Simulation summary

a search for surface states (r²SCAN) gives orthorhombic InScN2 (Pmc21) (remark: may differ on a face or cut of like energy) a theoretical reach of empty surface states into the gap of 0.24 eV, a theoretical reach of filled surface states into the gap of 0.38 eV and a theoretical part of the gap that surface states fill of 0.61 eV.